Relaxed structures from a DFT study of these cases:
- a 2-atom Bi cluster on Mo(110), with half a layer of O in threefold hollows (2×1)
- a single Bi adatom on Mo(110), with half a layer of O in threefold hollows (2×1)
- a 3-atom Bi cluster on Mo(110), with half a layer of O in threefold hollows (2×1)
- a 4-atom Bi cluster on Mo(110), with half a layer of O in threefold hollows (2×1)
- a 5-atom Bi cluster on Mo(110), with half a layer of O in threefold hollows (2×1)
- a 6-atom Bi cluster on Mo(110), with half a layer of O in threefold hollows (2×1)

They can include metastable forms and reference structures, such as a clean host or a free molecule. Learned potentials proposed many of the starting structures, and made any amorphous part.

A slab (Bi5Mo64O8), relaxed in r2SCAN+rVV10 with the first 32 atoms held:
77
Lattice="10.8912 0 0 -3.6304 10.2683 0 0 0 26.3" pbc="T T F"
Mo 0.908 1.284 2
Mo 3.63 1.284 2
Mo 6.353 1.284 2
Mo 9.076 1.284 2
Mo 0 3.851 2
Mo 2.723 3.851 2
Mo 5.446 3.851 2
Mo 8.168 3.851 2
Mo -0.908 6.418 2
Mo 1.815 6.418 2
Mo 4.538 6.418 2
Mo 7.261 6.418 2
Mo -1.815 8.985 2
Mo 0.908 8.985 2
Mo 3.63 8.985 2
Mo 6.353 8.985 2
Mo 0 0 4.223
Mo 2.723 0 4.223
Mo 5.446 0 4.223
Mo 8.168 0 4.223
Mo -0.908 2.567 4.223
Mo 1.815 2.567 4.223
Mo 4.538 2.567 4.223
Mo 7.261 2.567 4.223
Mo -1.815 5.134 4.223
Mo 0.908 5.134 4.223
Mo 3.63 5.134 4.223
Mo 6.353 5.134 4.223
Mo -2.723 7.701 4.223
Mo 0 7.701 4.223
Mo 2.723 7.701 4.223
Mo 5.446 7.701 4.223
Mo 3.626 1.3 6.434
Mo 9.072 1.306 6.424
Mo 2.712 3.862 6.406
Mo 8.147 3.876 6.435
Mo 1.798 6.425 6.417
Mo 7.247 6.424 6.441
Mo 0.893 9.006 6.447
Mo 6.343 8.987 6.425
Mo 0.917 1.294 6.457
Mo 6.358 1.297 6.485
Mo -0.014 3.861 6.48
Mo 5.441 3.853 6.469
Mo -0.927 6.43 6.486
Mo 4.514 6.42 6.466
Mo -1.83 8.986 6.464
Mo 3.633 9.003 6.467
Mo 4.43 2.655 8.644
Mo 9.88 2.654 8.626
Mo 3.513 5.201 8.605
Mo 5.323 0.063 8.722
Mo 10.779 0.077 8.66
Mo 1.817 2.533 8.665
Mo 7.28 2.549 8.682
Mo 0.926 5.097 8.664
Mo 6.319 5.089 8.707
Mo 8.974 5.222 8.693
Mo 0.025 7.669 8.706
Mo 5.414 7.652 8.672
Mo 2.589 7.771 8.655
Mo 8.036 7.791 8.7
Mo -0.935 10.231 8.701
Mo 4.558 10.26 8.655
O 6.89 0.941 9.829
O 1.293 0.974 9.835
O 5.862 3.447 9.847
O 0.4 3.474 9.797
O -0.42 5.986 9.833
O 4.848 6.005 9.83
O 4.049 8.636 9.806
O -1.315 8.58 9.911
Bi 4.027 0.839 11.226
Bi 7.735 6.085 11.25
Bi 6.584 8.867 11.2
Bi 1.694 8.374 11.374
Bi -1.288 8.505 12.254

A slab (Bi5Mo64O8), relaxed in r2SCAN+rVV10 with the first 32 atoms held:
77
Lattice="10.8912 0 0 -3.6304 10.2683 0 0 0 26.3" pbc="T T F"
Mo 0.908 1.284 2
Mo 3.63 1.284 2
Mo 6.353 1.284 2
Mo 9.076 1.284 2
Mo 0 3.851 2
Mo 2.723 3.851 2
Mo 5.446 3.851 2
Mo 8.168 3.851 2
Mo -0.908 6.418 2
Mo 1.815 6.418 2
Mo 4.538 6.418 2
Mo 7.261 6.418 2
Mo -1.815 8.985 2
Mo 0.908 8.985 2
Mo 3.63 8.985 2
Mo 6.353 8.985 2
Mo 0 0 4.223
Mo 2.723 0 4.223
Mo 5.446 0 4.223
Mo 8.168 0 4.223
Mo -0.908 2.567 4.223
Mo 1.815 2.567 4.223
Mo 4.538 2.567 4.223
Mo 7.261 2.567 4.223
Mo -1.815 5.134 4.223
Mo 0.908 5.134 4.223
Mo 3.63 5.134 4.223
Mo 6.353 5.134 4.223
Mo -2.723 7.701 4.223
Mo 0 7.701 4.223
Mo 2.723 7.701 4.223
Mo 5.446 7.701 4.223
Mo 3.61 1.293 6.389
Mo 6.341 1.275 6.447
Mo 8.148 3.849 6.435
Mo 2.702 3.876 6.428
Mo 1.804 6.425 6.429
Mo 7.251 6.431 6.439
Mo 0.904 8.993 6.406
Mo 3.643 8.996 6.439
Mo 0.9 1.297 6.491
Mo 9.071 1.301 6.461
Mo -0.019 3.858 6.485
Mo 5.431 3.861 6.473
Mo -0.903 6.439 6.455
Mo 4.528 6.433 6.487
Mo -1.812 8.999 6.471
Mo 6.346 9.007 6.46
Mo 5.35 0.095 8.57
Mo 4.414 2.635 8.581
Mo 8.977 5.229 8.637
Mo 2.617 7.789 8.626
Mo -0.869 10.219 8.648
Mo 8.187 0.016 8.725
Mo 10.801 0.062 8.747
Mo 1.841 2.537 8.659
Mo 7.201 2.522 8.7
Mo 9.885 2.668 8.742
Mo 0.868 5.064 8.687
Mo 6.38 5.11 8.712
Mo 3.538 5.244 8.701
Mo 0.046 7.652 8.703
Mo 5.474 7.678 8.708
Mo 8.073 7.772 8.67
O 1.483 0.935 9.832
O 6.695 0.865 9.835
O 5.679 3.444 9.815
O -1.282 8.624 9.837
O 0.511 3.438 9.872
O -0.541 6.038 9.868
O 5.017 6.028 9.853
O 4.075 8.617 9.891
Bi 8.323 3.862 10.992
Bi 2.028 6.407 11.018
Bi 9.717 0.793 11.366
Bi 7.251 8.221 11.436
Bi 4.314 8.601 12.087

A slab (Bi5Mo64O8), relaxed in r2SCAN+rVV10 with the first 32 atoms held:
77
Lattice="10.8912 0 0 -3.6304 10.2683 0 0 0 26.3" pbc="T T F"
Mo 0.908 1.284 2
Mo 3.63 1.284 2
Mo 6.353 1.284 2
Mo 9.076 1.284 2
Mo 0 3.851 2
Mo 2.723 3.851 2
Mo 5.446 3.851 2
Mo 8.168 3.851 2
Mo -0.908 6.418 2
Mo 1.815 6.418 2
Mo 4.538 6.418 2
Mo 7.261 6.418 2
Mo -1.815 8.985 2
Mo 0.908 8.985 2
Mo 3.63 8.985 2
Mo 6.353 8.985 2
Mo 0 0 4.223
Mo 2.723 0 4.223
Mo 5.446 0 4.223
Mo 8.168 0 4.223
Mo -0.908 2.567 4.223
Mo 1.815 2.567 4.223
Mo 4.538 2.567 4.223
Mo 7.261 2.567 4.223
Mo -1.815 5.134 4.223
Mo 0.908 5.134 4.223
Mo 3.63 5.134 4.223
Mo 6.353 5.134 4.223
Mo -2.723 7.701 4.223
Mo 0 7.701 4.223
Mo 2.723 7.701 4.223
Mo 5.446 7.701 4.223
Mo 3.615 1.307 6.414
Mo 9.062 1.298 6.421
Mo 2.711 3.864 6.425
Mo 8.154 3.861 6.423
Mo 1.802 6.425 6.428
Mo 7.242 6.426 6.443
Mo 0.905 9 6.43
Mo 6.348 9.002 6.444
Mo 0.912 1.301 6.467
Mo 6.355 1.295 6.471
Mo -0.024 3.854 6.469
Mo 5.427 3.859 6.481
Mo -0.923 6.419 6.458
Mo 4.521 6.422 6.451
Mo -1.816 8.998 6.482
Mo 3.631 8.989 6.478
Mo 5.323 0.095 8.631
Mo 4.437 2.621 8.632
Mo 9.881 2.643 8.625
Mo 3.514 5.215 8.643
Mo 10.783 0.079 8.673
Mo 1.825 2.528 8.677
Mo 7.276 2.542 8.684
Mo 0.937 5.09 8.693
Mo 6.348 5.101 8.692
Mo 8.969 5.234 8.668
Mo 5.393 7.648 8.682
Mo 0.009 7.69 8.654
Mo 2.59 7.738 8.708
Mo 8.062 7.775 8.731
Mo -0.907 10.254 8.658
Mo 4.539 10.259 8.666
O 1.363 0.939 9.835
O 6.781 0.933 9.812
O 0.366 3.422 9.817
O 5.812 3.434 9.815
O -0.42 6.024 9.798
O -1.302 8.657 9.817
O 4.041 8.684 9.828
O 4.974 5.989 9.857
Bi 6.624 8.663 11.091
Bi 7.922 5.923 11.33
Bi 1.462 8.618 11.345
Bi 2.454 5.761 11.425
Bi -0.269 6.523 12.661

A slab (Bi5Mo64O8), relaxed in r2SCAN+rVV10 with the first 32 atoms held:
77
Lattice="10.8912 0 0 -3.6304 10.2683 0 0 0 26.3" pbc="T T F"
Mo 0.908 1.284 2
Mo 3.63 1.284 2
Mo 6.353 1.284 2
Mo 9.076 1.284 2
Mo 0 3.851 2
Mo 2.723 3.851 2
Mo 5.446 3.851 2
Mo 8.168 3.851 2
Mo -0.908 6.418 2
Mo 1.815 6.418 2
Mo 4.538 6.418 2
Mo 7.261 6.418 2
Mo -1.815 8.985 2
Mo 0.908 8.985 2
Mo 3.63 8.985 2
Mo 6.353 8.985 2
Mo 0 0 4.223
Mo 2.723 0 4.223
Mo 5.446 0 4.223
Mo 8.168 0 4.223
Mo -0.908 2.567 4.223
Mo 1.815 2.567 4.223
Mo 4.538 2.567 4.223
Mo 7.261 2.567 4.223
Mo -1.815 5.134 4.223
Mo 0.908 5.134 4.223
Mo 3.63 5.134 4.223
Mo 6.353 5.134 4.223
Mo -2.723 7.701 4.223
Mo 0 7.701 4.223
Mo 2.723 7.701 4.223
Mo 5.446 7.701 4.223
Mo 3.607 1.313 6.4
Mo 9.09 1.274 6.445
Mo 2.729 3.852 6.445
Mo 1.823 6.409 6.419
Mo 4.52 6.407 6.446
Mo 7.239 6.437 6.444
Mo 0.924 8.999 6.431
Mo 6.345 9.003 6.428
Mo 0.916 1.311 6.462
Mo 6.354 1.284 6.464
Mo 8.175 3.841 6.461
Mo -0.005 3.851 6.471
Mo 5.403 3.867 6.463
Mo -0.904 6.436 6.471
Mo -1.811 9.003 6.474
Mo 3.647 8.984 6.453
Mo 5.346 0.07 8.544
Mo 7.239 2.571 8.541
Mo -0.017 0.052 8.626
Mo 8.979 5.215 8.642
Mo 0.024 7.622 8.636
Mo 5.414 7.639 8.615
Mo 1.813 2.507 8.662
Mo 4.539 2.582 8.682
Mo 0.911 5.061 8.669
Mo 6.4 5.119 8.703
Mo 3.507 5.245 8.702
Mo 2.618 7.775 8.709
Mo 8.069 7.787 8.725
Mo -0.862 10.225 8.661
Mo 4.521 10.215 8.743
Mo 9.883 2.554 8.791
O 1.405 0.878 9.84
O 0.371 3.441 9.848
O 5.984 3.427 9.828
O -0.44 6.011 9.837
O -1.231 8.606 9.822
O 2.965 9.467 9.845
O 8.474 1.667 9.874
O 5.057 6.042 9.892
Bi 6.381 8.87 11.003
Bi 3.2 3.566 11.255
Bi 7.993 6.12 11.264
Bi 2.102 6.396 11.253
Bi 5.043 5.843 12.252

A slab (Bi5Mo64O8), relaxed in RPBE with the first 32 atoms held:
77
Lattice="10.8912 0 0 -3.6304 10.2683 0 0 0 26.3" pbc="T T F"
Mo 0.908 1.284 2
Mo 3.63 1.284 2
Mo 6.353 1.284 2
Mo 9.076 1.284 2
Mo 0 3.851 2
Mo 2.723 3.851 2
Mo 5.446 3.851 2
Mo 8.168 3.851 2
Mo -0.908 6.418 2
Mo 1.815 6.418 2
Mo 4.538 6.418 2
Mo 7.261 6.418 2
Mo -1.815 8.985 2
Mo 0.908 8.985 2
Mo 3.63 8.985 2
Mo 6.353 8.985 2
Mo 0 0 4.223
Mo 2.723 0 4.223
Mo 5.446 0 4.223
Mo 8.168 0 4.223
Mo -0.908 2.567 4.223
Mo 1.815 2.567 4.223
Mo 4.538 2.567 4.223
Mo 7.261 2.567 4.223
Mo -1.815 5.134 4.223
Mo 0.908 5.134 4.223
Mo 3.63 5.134 4.223
Mo 6.353 5.134 4.223
Mo -2.723 7.701 4.223
Mo 0 7.701 4.223
Mo 2.723 7.701 4.223
Mo 5.446 7.701 4.223
Mo 2.71 3.867 6.445
Mo 0.917 1.289 6.5
Mo 3.623 1.296 6.477
Mo 6.357 1.29 6.532
Mo 9.066 1.308 6.464
Mo -0.015 3.862 6.523
Mo 5.441 3.852 6.517
Mo 8.146 3.874 6.471
Mo -0.926 6.428 6.524
Mo 1.798 6.431 6.463
Mo 4.52 6.426 6.517
Mo 7.246 6.423 6.483
Mo -1.83 8.985 6.499
Mo 0.896 9.005 6.496
Mo 3.631 9.005 6.516
Mo 6.341 8.991 6.47
Mo 10.77 0.085 8.733
Mo 1.808 2.535 8.735
Mo 4.426 2.663 8.705
Mo 9.872 2.659 8.696
Mo 0.919 5.096 8.741
Mo 3.509 5.208 8.685
Mo 5.396 7.662 8.746
Mo 4.541 10.259 8.741
Mo 5.307 0.059 8.825
Mo 7.268 2.549 8.761
Mo 6.314 5.099 8.779
Mo 8.959 5.236 8.774
Mo 0.017 7.665 8.779
Mo 2.587 7.769 8.755
Mo 8.039 7.797 8.778
Mo -0.929 10.232 8.782
O 1.308 0.973 9.944
O 0.397 3.467 9.907
O -0.428 5.972 9.945
O 4.873 6.014 9.943
O 4.066 8.643 9.948
O 6.876 0.951 9.952
O 5.85 3.448 9.952
O -1.328 8.581 9.956
Bi 6.725 8.885 11.42
Bi 4 0.704 11.464
Bi 7.813 6.08 11.483
Bi 1.618 8.211 11.589
Bi -1.263 8.445 12.804

A slab (Bi5Mo64O8), relaxed in PBEsol with the first 32 atoms held:
77
Lattice="10.8912 0 0 -3.6304 10.2683 0 0 0 26.3" pbc="T T F"
Mo 0.908 1.284 2
Mo 3.63 1.284 2
Mo 6.353 1.284 2
Mo 9.076 1.284 2
Mo 0 3.851 2
Mo 2.723 3.851 2
Mo 5.446 3.851 2
Mo 8.168 3.851 2
Mo -0.908 6.418 2
Mo 1.815 6.418 2
Mo 4.538 6.418 2
Mo 7.261 6.418 2
Mo -1.815 8.985 2
Mo 0.908 8.985 2
Mo 3.63 8.985 2
Mo 6.353 8.985 2
Mo 0 0 4.223
Mo 2.723 0 4.223
Mo 5.446 0 4.223
Mo 8.168 0 4.223
Mo -0.908 2.567 4.223
Mo 1.815 2.567 4.223
Mo 4.538 2.567 4.223
Mo 7.261 2.567 4.223
Mo -1.815 5.134 4.223
Mo 0.908 5.134 4.223
Mo 3.63 5.134 4.223
Mo 6.353 5.134 4.223
Mo -2.723 7.701 4.223
Mo 0 7.701 4.223
Mo 2.723 7.701 4.223
Mo 5.446 7.701 4.223
Mo 0.915 1.295 6.431
Mo 3.626 1.301 6.415
Mo 9.07 1.309 6.405
Mo 2.712 3.863 6.388
Mo 5.439 3.854 6.445
Mo 8.144 3.876 6.415
Mo 1.796 6.425 6.396
Mo 4.514 6.42 6.443
Mo 7.244 6.423 6.42
Mo -1.832 8.985 6.432
Mo 0.892 9.006 6.425
Mo 3.634 9.003 6.444
Mo 6.342 8.988 6.406
Mo 6.356 1.297 6.462
Mo -0.016 3.862 6.457
Mo -0.926 6.43 6.457
Mo 10.782 0.088 8.615
Mo 1.808 2.539 8.62
Mo 7.268 2.554 8.637
Mo 4.436 2.668 8.607
Mo 9.883 2.664 8.587
Mo 0.921 5.103 8.618
Mo 3.52 5.214 8.567
Mo 8.987 5.229 8.646
Mo 5.406 7.657 8.635
Mo 2.6 7.78 8.61
Mo -0.95 10.24 8.645
Mo 4.546 10.264 8.614
Mo 5.33 0.07 8.678
Mo 6.309 5.095 8.665
Mo 0.015 7.674 8.662
Mo 8.045 7.794 8.65
O 6.886 0.941 9.785
O 1.298 0.975 9.79
O 0.413 3.478 9.752
O 5.876 3.45 9.808
O -0.409 5.992 9.791
O 4.866 6.006 9.793
O -1.321 8.59 9.85
O 4.051 8.638 9.769
Bi 3.988 0.86 11.137
Bi 6.594 8.864 11.112
Bi 7.767 6.078 11.161
Bi 1.659 8.386 11.283
Bi -1.3 8.524 12.2

A slab (Bi5Mo64O8), relaxed in RPBE with the first 32 atoms held:
77
Lattice="10.8912 0 0 -3.6304 10.2683 0 0 0 26.3" pbc="T T F"
Mo 0.908 1.284 2
Mo 3.63 1.284 2
Mo 6.353 1.284 2
Mo 9.076 1.284 2
Mo 0 3.851 2
Mo 2.723 3.851 2
Mo 5.446 3.851 2
Mo 8.168 3.851 2
Mo -0.908 6.418 2
Mo 1.815 6.418 2
Mo 4.538 6.418 2
Mo 7.261 6.418 2
Mo -1.815 8.985 2
Mo 0.908 8.985 2
Mo 3.63 8.985 2
Mo 6.353 8.985 2
Mo 0 0 4.223
Mo 2.723 0 4.223
Mo 5.446 0 4.223
Mo 8.168 0 4.223
Mo -0.908 2.567 4.223
Mo 1.815 2.567 4.223
Mo 4.538 2.567 4.223
Mo 7.261 2.567 4.223
Mo -1.815 5.134 4.223
Mo 0.908 5.134 4.223
Mo 3.63 5.134 4.223
Mo 6.353 5.134 4.223
Mo -2.723 7.701 4.223
Mo 0 7.701 4.223
Mo 2.723 7.701 4.223
Mo 5.446 7.701 4.223
Mo 3.613 1.308 6.45
Mo 0.911 1.297 6.51
Mo 6.353 1.29 6.514
Mo 9.06 1.297 6.458
Mo -0.025 3.857 6.512
Mo 2.706 3.868 6.464
Mo 5.427 3.862 6.526
Mo 8.149 3.862 6.464
Mo -0.923 6.418 6.505
Mo 1.801 6.428 6.479
Mo 4.523 6.426 6.5
Mo 7.242 6.429 6.491
Mo -1.814 8.989 6.53
Mo 0.904 8.997 6.475
Mo 3.632 8.981 6.525
Mo 6.348 9.002 6.488
Mo 5.326 0.105 8.695
Mo 1.811 2.529 8.75
Mo 4.429 2.631 8.703
Mo 9.873 2.647 8.694
Mo 3.508 5.217 8.724
Mo -0.911 10.255 8.733
Mo 4.532 10.261 8.744
Mo 10.781 0.081 8.751
Mo 7.263 2.549 8.76
Mo 0.925 5.093 8.781
Mo 6.334 5.109 8.775
Mo 8.963 5.24 8.752
Mo 0.013 7.693 8.752
Mo 2.582 7.747 8.807
Mo 5.394 7.658 8.772
Mo 8.058 7.779 8.826
O 1.375 0.943 9.947
O 6.78 0.936 9.92
O 0.356 3.413 9.927
O 5.807 3.436 9.928
O -0.435 6.024 9.917
O -1.288 8.668 9.941
O 4.96 5.995 9.975
O 4.043 8.692 9.955
Bi 6.65 8.665 11.254
Bi 7.929 5.886 11.534
Bi 2.424 5.645 11.635
Bi 1.492 8.539 11.585
Bi -0.261 6.457 12.99

A slab (Bi5Mo64O8), relaxed in PBEsol with the first 32 atoms held:
77
Lattice="10.8912 0 0 -3.6304 10.2683 0 0 0 26.3" pbc="T T F"
Mo 0.908 1.284 2
Mo 3.63 1.284 2
Mo 6.353 1.284 2
Mo 9.076 1.284 2
Mo 0 3.851 2
Mo 2.723 3.851 2
Mo 5.446 3.851 2
Mo 8.168 3.851 2
Mo -0.908 6.418 2
Mo 1.815 6.418 2
Mo 4.538 6.418 2
Mo 7.261 6.418 2
Mo -1.815 8.985 2
Mo 0.908 8.985 2
Mo 3.63 8.985 2
Mo 6.353 8.985 2
Mo 0 0 4.223
Mo 2.723 0 4.223
Mo 5.446 0 4.223
Mo 8.168 0 4.223
Mo -0.908 2.567 4.223
Mo 1.815 2.567 4.223
Mo 4.538 2.567 4.223
Mo 7.261 2.567 4.223
Mo -1.815 5.134 4.223
Mo 0.908 5.134 4.223
Mo 3.63 5.134 4.223
Mo 6.353 5.134 4.223
Mo -2.723 7.701 4.223
Mo 0 7.701 4.223
Mo 2.723 7.701 4.223
Mo 5.446 7.701 4.223
Mo 0.91 1.303 6.443
Mo 3.616 1.309 6.396
Mo 9.062 1.3 6.403
Mo -0.026 3.856 6.446
Mo 2.708 3.865 6.406
Mo 8.151 3.86 6.404
Mo -0.926 6.418 6.432
Mo 1.8 6.426 6.409
Mo 4.518 6.422 6.427
Mo 7.239 6.427 6.424
Mo 0.905 9.001 6.413
Mo 6.347 9.003 6.426
Mo 6.353 1.296 6.45
Mo 5.425 3.86 6.46
Mo -1.818 8.998 6.456
Mo 3.629 8.989 6.455
Mo 5.328 0.109 8.595
Mo 10.788 0.091 8.632
Mo 1.814 2.533 8.63
Mo 7.265 2.546 8.639
Mo 4.441 2.635 8.593
Mo 9.885 2.655 8.585
Mo 3.526 5.223 8.6
Mo 8.981 5.24 8.622
Mo -0.002 7.693 8.615
Mo 5.385 7.652 8.638
Mo -0.919 10.259 8.614
Mo 4.529 10.264 8.624
Mo 0.93 5.095 8.655
Mo 6.341 5.105 8.655
Mo 2.596 7.746 8.666
Mo 8.071 7.785 8.684
O 1.369 0.94 9.791
O 6.79 0.934 9.773
O 0.382 3.423 9.776
O 5.827 3.436 9.775
O -0.422 6.025 9.767
O 4.981 5.994 9.821
O -1.309 8.663 9.775
O 4.047 8.685 9.789
Bi 6.616 8.692 11.018
Bi 7.909 5.954 11.239
Bi 1.429 8.656 11.239
Bi 2.436 5.795 11.32
Bi -0.281 6.55 12.556

A slab (Bi6Mo64O8), relaxed in r2SCAN+rVV10 with the first 32 atoms held:
78
Lattice="10.8912 0 0 -3.6304 10.2683 0 0 0 26.3" pbc="T T F"
Mo 0.908 1.284 2
Mo 3.63 1.284 2
Mo 6.353 1.284 2
Mo 9.076 1.284 2
Mo 0 3.851 2
Mo 2.723 3.851 2
Mo 5.446 3.851 2
Mo 8.168 3.851 2
Mo -0.908 6.418 2
Mo 1.815 6.418 2
Mo 4.538 6.418 2
Mo 7.261 6.418 2
Mo -1.815 8.985 2
Mo 0.908 8.985 2
Mo 3.63 8.985 2
Mo 6.353 8.985 2
Mo 0 0 4.223
Mo 2.723 0 4.223
Mo 5.446 0 4.223
Mo 8.168 0 4.223
Mo -0.908 2.567 4.223
Mo 1.815 2.567 4.223
Mo 4.538 2.567 4.223
Mo 7.261 2.567 4.223
Mo -1.815 5.134 4.223
Mo 0.908 5.134 4.223
Mo 3.63 5.134 4.223
Mo 6.353 5.134 4.223
Mo -2.723 7.701 4.223
Mo 0 7.701 4.223
Mo 2.723 7.701 4.223
Mo 5.446 7.701 4.223
Mo 9.075 1.291 6.42
Mo 0 3.848 6.441
Mo 8.155 3.856 6.401
Mo 1.806 6.427 6.433
Mo 7.244 6.442 6.422
Mo 0.893 8.989 6.428
Mo 3.627 9.006 6.44
Mo 6.345 8.995 6.427
Mo 0.896 1.286 6.463
Mo 3.619 1.306 6.457
Mo 6.346 1.306 6.464
Mo 2.715 3.868 6.457
Mo 5.44 3.867 6.487
Mo -0.92 6.424 6.473
Mo 4.525 6.428 6.493
Mo -1.827 8.991 6.477
Mo 7.279 2.553 8.645
Mo 9.883 2.666 8.637
Mo 8.955 5.198 8.586
Mo 2.637 7.812 8.632
Mo 4.496 10.214 8.639
Mo 5.33 0.057 8.662
Mo 10.778 0.075 8.685
Mo 1.802 2.54 8.721
Mo 4.415 2.647 8.748
Mo 0.851 5.076 8.691
Mo 6.379 5.11 8.665
Mo 3.536 5.226 8.735
Mo 0.034 7.663 8.706
Mo 5.42 7.66 8.685
Mo 8.07 7.817 8.677
Mo -0.872 10.226 8.71
O 6.786 0.938 9.808
O 5.988 3.503 9.831
O -0.667 5.998 9.815
O -1.326 8.55 9.849
O 1.408 0.868 9.875
O 0.38 3.488 9.87
O 5.049 6.022 9.864
O 4.064 8.626 9.865
Bi 1.992 6.442 10.977
Bi 9.372 1.143 11.182
Bi 3.155 3.262 11.316
Bi 6.882 8.643 11.282
Bi 4.393 0.488 11.391
Bi 1.462 0.702 12.377

A slab (Bi6Mo64O8), relaxed in r2SCAN+rVV10 with the first 32 atoms held:
78
Lattice="10.8912 0 0 -3.6304 10.2683 0 0 0 26.3" pbc="T T F"
Mo 0.908 1.284 2
Mo 3.63 1.284 2
Mo 6.353 1.284 2
Mo 9.076 1.284 2
Mo 0 3.851 2
Mo 2.723 3.851 2
Mo 5.446 3.851 2
Mo 8.168 3.851 2
Mo -0.908 6.418 2
Mo 1.815 6.418 2
Mo 4.538 6.418 2
Mo 7.261 6.418 2
Mo -1.815 8.985 2
Mo 0.908 8.985 2
Mo 3.63 8.985 2
Mo 6.353 8.985 2
Mo 0 0 4.223
Mo 2.723 0 4.223
Mo 5.446 0 4.223
Mo 8.168 0 4.223
Mo -0.908 2.567 4.223
Mo 1.815 2.567 4.223
Mo 4.538 2.567 4.223
Mo 7.261 2.567 4.223
Mo -1.815 5.134 4.223
Mo 0.908 5.134 4.223
Mo 3.63 5.134 4.223
Mo 6.353 5.134 4.223
Mo -2.723 7.701 4.223
Mo 0 7.701 4.223
Mo 2.723 7.701 4.223
Mo 5.446 7.701 4.223
Mo 3.621 1.29 6.432
Mo 9.058 1.309 6.424
Mo 2.707 3.853 6.427
Mo 5.44 3.87 6.436
Mo 8.159 3.861 6.431
Mo 7.261 6.425 6.421
Mo -1.815 8.981 6.442
Mo 6.341 8.99 6.402
Mo 0.895 1.288 6.474
Mo 6.338 1.293 6.491
Mo -0.011 3.857 6.478
Mo -0.918 6.419 6.469
Mo 1.802 6.441 6.457
Mo 4.532 6.439 6.461
Mo 0.898 9.002 6.457
Mo 3.626 9.001 6.486
Mo 10.771 0.065 8.586
Mo 4.453 2.679 8.631
Mo 6.31 5.078 8.64
Mo 5.465 7.69 8.641
Mo 8.07 7.798 8.641
Mo 5.354 0.094 8.736
Mo 1.847 2.53 8.701
Mo 7.234 2.526 8.689
Mo 9.888 2.681 8.678
Mo 0.945 5.096 8.712
Mo 3.514 5.192 8.655
Mo 8.961 5.206 8.69
Mo -0.008 7.68 8.729
Mo 2.606 7.787 8.743
Mo -0.964 10.209 8.691
Mo 4.564 10.247 8.665
O 1.151 0.867 9.814
O 0.493 3.422 9.847
O 4.964 6.074 9.801
O 4.18 8.639 9.83
O 6.865 0.888 9.866
O 5.872 3.489 9.867
O -0.402 6.003 9.895
O -1.432 8.623 9.872
Bi 3.805 1.31 10.974
Bi 7.514 6.253 11.165
Bi 8.685 3.489 11.271
Bi 1.379 8.416 11.315
Bi 2.604 5.632 11.386
Bi -0.354 5.861 12.291

A slab (Bi6Mo64O8), relaxed in r2SCAN+rVV10 with the first 32 atoms held:
78
Lattice="10.8912 0 0 -3.6304 10.2683 0 0 0 26.3" pbc="T T F"
Mo 0.908 1.284 2
Mo 3.63 1.284 2
Mo 6.353 1.284 2
Mo 9.076 1.284 2
Mo 0 3.851 2
Mo 2.723 3.851 2
Mo 5.446 3.851 2
Mo 8.168 3.851 2
Mo -0.908 6.418 2
Mo 1.815 6.418 2
Mo 4.538 6.418 2
Mo 7.261 6.418 2
Mo -1.815 8.985 2
Mo 0.908 8.985 2
Mo 3.63 8.985 2
Mo 6.353 8.985 2
Mo 0 0 4.223
Mo 2.723 0 4.223
Mo 5.446 0 4.223
Mo 8.168 0 4.223
Mo -0.908 2.567 4.223
Mo 1.815 2.567 4.223
Mo 4.538 2.567 4.223
Mo 7.261 2.567 4.223
Mo -1.815 5.134 4.223
Mo 0.908 5.134 4.223
Mo 3.63 5.134 4.223
Mo 6.353 5.134 4.223
Mo -2.723 7.701 4.223
Mo 0 7.701 4.223
Mo 2.723 7.701 4.223
Mo 5.446 7.701 4.223
Mo 3.617 1.306 6.412
Mo 9.064 1.299 6.446
Mo -0.008 3.873 6.442
Mo 2.707 3.864 6.418
Mo 8.156 3.858 6.423
Mo -0.924 6.424 6.447
Mo 1.815 6.439 6.433
Mo 7.256 6.423 6.438
Mo 0.892 8.987 6.418
Mo 0.899 1.301 6.5
Mo 6.356 1.291 6.462
Mo 5.431 3.851 6.47
Mo 4.528 6.427 6.477
Mo -1.826 8.998 6.474
Mo 3.619 8.99 6.463
Mo 6.339 9.002 6.458
Mo 5.309 0.071 8.621
Mo 4.439 2.662 8.618
Mo 9.905 2.691 8.643
Mo -0.019 7.676 8.646
Mo 1.83 2.549 8.684
Mo 7.283 2.535 8.716
Mo 0.884 5.082 8.667
Mo 6.364 5.093 8.675
Mo 3.551 5.204 8.666
Mo 8.973 5.21 8.676
Mo 5.434 7.685 8.687
Mo 2.606 7.763 8.685
Mo 8.026 7.781 8.714
Mo 4.474 10.211 8.685
Mo -0.9 10.261 8.651
Mo 10.786 0.092 8.751
O 6.638 0.903 9.834
O 5.841 3.441 9.828
O -0.478 6.046 9.81
O 5.022 6.01 9.818
O -1.371 8.651 9.78
O 1.439 0.931 9.852
O 0.469 3.459 9.875
O 4.093 8.597 9.875
Bi 9.254 1.29 10.982
Bi 2.286 5.891 11.126
Bi 1.301 8.749 11.289
Bi 7.843 5.565 11.402
Bi 6.842 8.441 11.42
Bi -1.289 7.706 12.638
